Calculations on rhombohedral Ga2Al5Sb7 (space group R3m) (under biaxial strain of +2% in the (0001) plane, other dimensions fixed) with r2SCAN meta-GGA yield a mean electron mass of 0.10 m_e.
Calculations on hexagonal KCdCO3H (space group P-6m2) (lattice parameters set to KCdCO3F values) with DFT (PBEsol) yield a mean electron mass of 0.33 m_e.
Calculations on orthorhombic Sr2PbS3 (space group Immm) with r2SCAN meta-GGA yield a mean electron mass of 0.26 m_e.
With r2SCAN meta-GGA, we obtain for Gd2S3-type Y2O3 (+1.6% biaxial strain parallel to (001)) a mean electron mass of 0.74 m_e.
Calculations on wurtzite-derived Zn2PN3 with r2SCAN meta-GGA yield a mean electron mass of 0.33 m_e.
With DFT (PBEsol), we obtain for tetragonal ordered Sn0.625Ge0.375O (space group I4mm) (lattice parameters set to Pb5Ge3O8 values) a mean electron mass of 0.30 m_e.
Calculations on triclinic C10H14O4Pt (space group P-1) (-1.6% biaxial strain parallel to (001)) with HSE06+D3 yield a mean electron mass of 2.21 m_e.
With DFT (PBEsol), we obtain for monoclinic Ca2SiTe4 (space group P2_1/m) a mean electron mass of 0.35 m_e.
With DFT (PBEsol), we obtain for Li5NBr2 (space group Immm) a mean electron mass of 0.35 m_e.
With GLLB-SC, we obtain for tetragonal CaC2 (space group I4/mmm) (-2.4% biaxial strain parallel to (110)) (remark: doubtful) a mean electron mass of 0.45 m_e.
Calculations on AuPF6 (space group Fm-3m) with r2SCAN meta-GGA yield a mean electron mass of 0.70 m_e.
Calculations on S (space group R-3) (at 1.5 GPa) with rev-vdW-DF2 yield a mean electron mass of 0.65 m_e.